Calculated properties

the peroxide state of self-trapped holes (charge +2) in amorphous Ga-Zn oxide with cation ratio Ga:Zn = 1:1 (in a few-Å radius around an O site at the VB edge (original nearest neighbors Ga 1.81 Å, Zn 1.88 Å, Zn 1.96 Å), E<sub>F</sub> at the CB edge, perfect film as reference) was studied in HISS (remark: a learned potential made the glass; not checked against measurements, and a related check on crystals missed; one site in one model; includes a lasting rearrangement of the glass), where its E<sub>f</sub> (q = +2) equals 5.51 eV.
Within DFT-PBEsol, Ruddlesden-Popper Ba3Zr2O7 ((001) film at 0% biaxial strain, space group Cmcm, the ideal Ruddlesden-Popper cell's axes a ≤ b, single domain at 0 K and fixed strain) (remark: not checked against measurements; functionals give different space groups) is found to have an out-of-plane dielectric constant between fields of ±1 MV/cm of 25.7, a P<sub>ind</sub> normal to the film (E = 1 MV/cm) of 2.19 μC/cm2 and an energy density ∫E dP on charging to 1 MV/cm along the surface normal of 1.09 J/cm³.
the gas-phase ligand exchange SiH(CH3)3 + AlH3 → SiH2(CH3)2 + AlH2(CH3) was studied in ωB97X-D3(BJ), where its Δ‡S at 298 K and 1 bar (singlet PES, referenced to separated reactants) equals -146.7 J/(mol K) and its ZPE contribution to ΔH‡ relative to the separated reactants on the singlet surface equals 13.2 kJ/mol.
MoOCp adsorbed on Mo(110) was studied in RPBE//rev-vdW-DF2 (remark: the same calculation in rev-vdW-DF2 missed its lab check), where its ΔE<sub>f</sub> [Mo(s), CH<sub>4</sub>(g), H<sub>2</sub>O(g), H<sub>2</sub>(g) reference] equals 5.09 eV.
cubic RuAl (ruthenium aluminide) (space group Pm-3m, No. 221) ([221] tensile deformation with full transverse and shear relaxation) was studied in RPBE (remark: not checked against measurements; in r2SCAN an instability sets in before the peak), where its critical engineering strain ε<sub>c</sub> at peak tensile stress equals 17.5 %.
the reaction H2O* + I* → HI* + OH* on Rh(111) was studied in RPBE//rev-vdW-DF2, where its E<sub>act</sub> vs. separately adsorbed reactants equals 2.09 eV.
Within r2SCAN+rVV10, the reaction Hf-O + H2O → Hf-OH + H-O of one molecule with one Hf-O bond in HfO<sub>2</sub> in non-crystalline form (one representative bond, d(Hf–O) = 2.48 Å, forming ∠Hf–O–Hf = 96° and 138°, attacked Hf bound to 7 O, leaving O to 3 Hf) (remark: barely checked against measurements; a learned potential made the glass; other bonds change too; probably about 0.2 eV too low, to judge by coupled cluster on molecules; the search is unsure in glasses with a metal; includes the molecule's move from another atom, where it may react more easily; next to no barrier is left with zero-point energy) is found to have an activation energy relative to the molecule's lowest-energy state next to the bond of 0.01 eV.
The reaction Si-O + HCl → Si-Cl + H-O of one molecule with one Si-O bond in organosilicate glass (SiCOH) with CH3/Si = 1 (Si<sub>22</sub>C<sub>22</sub>O<sub>33</sub>H<sub>66</sub> model) (at one 1.65 Å bond picked for a low product, with the attacked Si bonded to 3 O and 1 C, and the leaving O to 2 Si at an angle of 128° to the bond, with the molecule beside it, before it reacts) was studied in r2SCAN+rVV10 (remark: the glass is a bond-switching model), where its distance between the attacked Si and the leaving O equals 1.65 Å, its Si–Cl distance (attacked atom to the molecule's Cl) equals 4.25 Å, its distance between the attacking molecule's chlorine and the transferring hydrogen equals 1.29 Å and its O(leaving)–H(transferred) distance equals 4.86 Å.